DFT results

With r2SCAN with semicore states, we obtain for an O atom (bonded to 1 In, 1 Ga and 1 Zn at 1.88 to 2.12 Å) in melt-quenched amorphous InGaZnO4 (quench rate 3 K/ps) (pristine, quenched model 5) (remark: such values missed their lab check; a learned potential made the glass) a quadrupole coupling C_Q of ¹⁷O of 4.14 MHz.